[LAK on r²SCAN geometries] a-InGaZnO₄ (cooling rate 3 K/ps), Zn atom (bonded to 4 O at 1.97 to 2.03 Å), pristine, quenched model 5 (remark: such values missed their lab check; a learned potential made the glass): ⁶⁷Zn quadrupolar coupling constant C_Q = 28.5 MHz
[HSE06-D3(BJ)//r²SCAN+rVV10] methyl-terminated amorphous SiO₂ with residual OH (2.8 Si-CH₃ and 1.4 OH per nm²), a model of SiOCH, reaction Ru(chd)(CO)3 → Ru(chd)(CO)2* + CO (Ru(chd)(CO)3 = tricarbonyl(1,3-cyclohexadiene)ruthenium) at a full inhibitor layer of (dimethylamino)trimethylsilane (bound by SiMe3(NMe2) + H* → SiC3H9* + C2H7N; 0.7 per nm²), in-plane cell area 1.45 nm² (remark: not checked against measurements; a product has no bond to the surface, and might desorb; one patch of a glass that a learned potential made; the slab may have a lower form): E(adsorbed products) − E(separated reactants) = 1.00 eV, reaction energy between isolated reactants and isolated products = 1.22 eV